Simulation summary

TaN (33$\bar{6}$2) twin boundary (WC type) | LDA + Landauer transport (remark: the same calculation in r2SCAN missed its lab check on pure metals' clean boundaries; sensitive to the cell, as the crystal has few channels; its magnetic state is unsure) | spin-up specific resistance 82.4 fΩ m² | spin-down specific resistance 82.4 fΩ m²
rhombohedral barium metatitanate [R3m, No. 160], B replacing Ba (B$_{\mathrm{Ba}}$) | DD-RSH-CAM (remark: not converged with the cell's size; this method missed its lab check on levels) | emission FWHM at room temperature for hole capture in charge state 0 0.75 eV
ZrO$_2$:Lu (Pca2₁, 6.25% cation-site substitution, 1.56% of O sites vacant for charge balance), coherently strained (001) film, +2% biaxial, disorder represented by one Zr$_{30}$Lu$_2$O$_{63}$ quasirandom cell, single ferroelectric domain, 1-axis long, 3-axis parallel to the fluorite-referenced polarization | r2SCAN+rVV10 (remark: not checked against measurements) | effective piezoelectric coefficient d$_{33}$,f of a clamped film along the film normal -5.92 pm/V
Ag atom at the [1$\bar{2}$10]-axis symmetric tilt grain boundary on the (10$\bar{1}$2) plane of hcp Ru, solute concentration at the boundary of 1 atom/0.69 nm² | r²SCAN (remark: not checked against measurements) | FS segregation energy with the solute in its most stable site on either fracture surface, substitutional site in bulk Ru as zero (negative = bound) -2.51 eV
amorphous InGaZnO4 of low density (5.53 g/cm³), O atom (of those within 4 Å) whose 1s level changes most at an O vacancy holding one H (charge +1) | LAK on r2SCAN geometries (remark: such values missed their lab check; a learned potential made the glass; some sites aren't minima in HSE06; some sites include a lasting rearrangement of the glass) | ¹⁷O NMR quadrupolar coupling magnitude abs(C_Q), averaged over 24 sites 3.61 MHz | minimum absolute nuclear quadrupole coupling constant C_Q of oxygen-17 among 24 sites 1.06 MHz | largest absolute ¹⁷O NQCC (C_Q) of 24 oxygen sites 6.29 MHz | 1σ width of the distribution of oxygen-17 quadrupolar coupling (C_Q) magnitudes over 24 sites 1.25 MHz | average absolute ¹⁷O quadrupole coupling constant C_Q for the 4 sites where O is bonded to 3 In and 1 Zn 2.95 MHz | size of the quadrupole coupling C_Q of ¹⁷O (mean over the 5 sites where it's bonded to 1 In, 1 Ga and 1 Zn) 4.53 MHz
isolated neutral Rh–Hf atom pair, lowest electronic state found, relative to the separated-atom limit | scalar-relativistic CCSD(T) (remark: not checked against measurements) | pair potential V(r) at r = 0.4 Å 7346.0 eV | pair potential V(r) at r = 0.45 Å 5108.8 eV | pair potential V(r) at r = 0.5 Å 3578.8 eV | pair potential V(r) at r = 0.7 Å 1070.4 eV | pair potential V(r) at r = 0.8 Å 619.1 eV | pair potential V(r) at r = 0.9 Å 360.9 eV
near-interfacial In DB backed by one O and two As in the HfO$_2$/InAs(001) heterostructure (In-terminated substrate), 0.3 Å into the InAs from interface 1, the upper cation-terminated (001) face of InAs against HfO2, total charge 0, reaction: In• + H2 → In-H + H | LC-ωPBE (remark: one path at one site in one model; the released atom ends up bonded, not free; not checked against measurements) | initial-state energy relative to the isolated neutral dangling bond and gas-phase H$_2$ 0.19 eV | energy of the transition state with respect to the neutral dangling bond plus free H$_2$ 1.61 eV | relative energy of the final state (zero: separated neutral dangling bond and H$_2$ gas molecule) 1.05 eV | asymptotic reaction energy (separated reactants to separated products) 1.64 eV
4H-SiC [P63mc], vacancy on C's site, 4H polytype, quasi-cubic (k) C site, charge +2, no free-carrier scattering, averaged over directions | HSE06 (partly with r2SCAN force constants) + T-matrix and Boltzmann transport (remark: the same calculation in r2SCAN missed its lab check on dopants that give free carriers; the defect's scattering is probably a little low; from a small supercell, whose images affect the defect strongly; a lower structure may have been missed; this charge state may not be the stable one) | concentration of defects at which the phonon thermal conductivity at room temperature falls by 10% 2.4e+18 cm⁻³ | concentration of defects at which the phonon thermal conductivity at room temperature falls by 50% 5.3e+19 cm⁻³
B$_2$H$_6$ adsorption on the pristine TiN(111) slab with Ti termination, coverage 1.08 per nm², reacted: split into 2 × BH2 (on Ti) and 2 × H (on Ti), 4 B-H bonds opened | vdW-DF2 (remark: the same calculation in r2SCAN+rVV10 missed its lab check; may include a change of the slab's magnetic state) | energy of reactive adsorption from the gas phase, negative for exothermic adsorption -4.66 eV
amorphous 1:1:2 indium-gallium-zinc oxide, O atom (neighbours Zn at 1.98 Å (which has 4 O), In at 2.12 Å (4 O), In at 2.12 Å (6 O), In at 2.35 Å (5 O); 3.92 Å from the defect) at interstitial H (charge -1; as H on metal; nearest metals In at 1.8 Å, In at 1.9 Å, Zn at 2.2 Å, Zn at 2.9 Å and Zn at 3.2 Å) | HSE06 ΔSCF on r2SCAN geometries (remark: not checked against measurements; a learned potential made the glass; usually not the lowest form at this charge; includes a lasting rearrangement of the glass; without the cell's charged background, about 0.2 eV higher per unit of positive charge) | XPS chemical shift ΔE$_b$ of the O 1s level relative to its mean in the defect-free film -0.13 eV
monoclinic HfO2 [P21/c], La on Hf's site, net spin 1 μB at charge 0 and 0 μB at charge -1 | HISS (remark: the host also self-traps holes; such barriers missed their lab check, and real ones can be far lower) | hole capture barrier E$_b$ (classical, CCD, initial charge state q = -1) 0.00 eV | Marcus activation energy for hole capture by the defect in charge state -1 0.02 eV
perovskite polymorph of CaZrO$_3$, (110) epilayer, -2% equibiaxial strain, Pnma, pseudocubic axes chosen so that a ≤ b | PBEsol on r2SCAN+rVV10 geometries (remark: not checked against measurements) | average calcium Born charge along a 2.45 e | average Born dynamical charge of Ca along b 2.45 e | average Born effective charge of Ca along the c axis 2.33 e | average zirconium Born charge along a 5.83 e | average Born dynamical charge of Zr along b 5.83 e | average Born effective charge of Zr along the c axis 5.76 e
Pca2_1 Hf$_{0.5}$Zr$_{0.5}$O$_2$:(Gd,Sc) with 3.12% Gd and 3.12% Sc on the cation sublattice and 1.56% charge-compensating V_O on the O sublattice, mechanically free, single Hf$_{15}$Zr$_{15}$GdScO$_{63}$ SQS, monodomain, long axis as 1, polarization as 3, sign of P taken from the fluorite reference | HSE06 (remark: not checked against measurements) | piezoelectric coefficient d$_{33}$ -1.5 pm/V | piezoelectric coefficient d$_{31}$ -3.1 pm/V | piezoelectric coefficient d$_{32}$ -2.4 pm/V | piezoelectric coefficient d$_{15}$ -3.0 pm/V | piezoelectric coefficient d$_{24}$ 6.3 pm/V | effective piezoelectric coefficient d33,f of a clamped film along c -3.06 pm/V
diamond cubic Si [Fd-3m], Sc on Si's site, in its lowest form at each charge | DD-r2SCAN | isotropic elastic dipole in charge state -1 with the Fermi level at the VBM (positive for lattice expansion) 9.3 eV
W adatom on freestanding pristine 1H-WSe$_2$ monolayer, biaxially stretched by 2% | RPBE on r2SCAN+rVV10 geometries (remark: not checked against measurements; the top is a crossing of two electronic states; assumes that the spin changes freely; a lower state that displaces an atom of the sheet isn't counted) | E$_b$ for penetration through the sheet, from the most stable site 2.50 eV
Ti(cyclo[CCHCHCHCH]) adsorbed on Al-terminated Al3Ti(110) | optB88-vdW//rev-vdW-DF2 (remark: the same calculation in rev-vdW-DF2 missed its lab check) | formation energy (reference species: Ti(s), CH$_4$(g), H$_2$(g)) 4.70 eV
zinc-blende GaAs [F-43m], Si on As's site next to Si on Ga's site, charge 0, C3v symmetry, local vibrational mode: the 4th highest of 4 | r²SCAN (remark: may lie within the host's longitudinal optical band) | harmonic isotope shift for ²⁸Si → ³⁰Si at both Si atoms of the defect -3.5 cm⁻¹
clean RuAl(110) slab, S atom (in CH3S; bonded to C, and to 2 Ru of the surface) of reacted MeSH (split into CH3S (on Ru) and H (on Ru)), at a coverage of 1.00/nm² | r2SCAN ΔSCF on r2SCAN+rVV10 geometries (remark: its lab check passed, but had no case like this; other products may be lower) | BE(S 2p3/2) relative to the Fermi edge with single-line experimental calibration 162.32 eV
N on O's site in amorphous In-Ga-Zn oxide (In:Ga:Zn = 4:2:3), at an O site originally bonded to Zn at 1.90 Å, In at 2.05 Å, In at 2.19 Å | HISS (remark: a learned potential made the glass; not checked against measurements, and a related check on crystals missed; a single hole may be bound too weakly; one site in one model; may include the glass's own relaxation) | U_eff 0.14 eV
beta-trisilicon tetranitride, N antisite on the Si site (N$_{\mathrm{Si}}$), N↑ − N↓ equivalent to 0 μB at q = -1 and 1 μB at q = -2 | DD-r2SCAN (remark: such values missed their lab check) | free-to-bound emission linewidth at 0 K (electron capture in charge state -1) 0.68 eV | emission FWHM at 0 K for hole capture in charge state -2 0.72 eV
the gas-phase dissociative electron attachment e⁻ + BEt3 → BEt2⁻ + C2H5 | PBE0-D3(BJ)//ωB97X-D3(BJ) (remark: not checked against measurements) | thermochemical threshold at 0 K 3.98 eV
gaseous YFCl2⁺, doublet, cation of: dichlorofluoroyttrium | ωB97X-D3(BJ) | stockholder (Hirshfeld) charge on Y 1.24 e | stockholder (Hirshfeld) charge on F -0.28 e | partial charge per Cl atom (Hirshfeld) 0.02 e | unpaired spin population on yttrium from Hirshfeld analysis 0.01 | unpaired spin population on fluorine from Hirshfeld analysis 0.00 | Hirshfeld spin population on each Cl atom 0.50
gas-phase reaction FeF(CO)$_3$⁻ → FeF(CO)$_2$⁻ + CO | ωB97M-V//ωB97X-D3(BJ) (remark: not checked against measurements; spin-contaminated) | 0 K dissociation energy 1.13 eV
a free-standing (0001) film of 4 cation layers cut from hexagonal (P-3m1) La2O3, indexed on a 3.9 × 3.9 × 6.1 Å cell, in-plane lattice relaxed, with areas as cut, bare | r2SCAN on r2SCAN+rVV10 geometries (remark: not checked against measurements) | surface energy per unit area (mean of both faces) 0.74 J m-2 | energy relative to the bulk hexagonal (P-3m1) phase 309.9 meV per cation | magnitude of the vacuum-level offset between the two faces 0.01 eV